Calculated properties

Within RPBE, one Co adatom at the A step of Os(0001), the step with a square microfacet (remark: the same calculation in r2SCAN+rVV10 missed its lab check on barriers) is found to have a terrace migration energy for hopping, upper terrace of 0.337 eV, a hopping activation energy along the base of the step of 0.982 eV, a descent saddle-point energy for the hop mechanism, relative to the upper-edge adsorption site of 0.492 eV and an ES barrier for descent by hopping, E_saddle(step) − E_saddle(terrace) of 0.062 eV.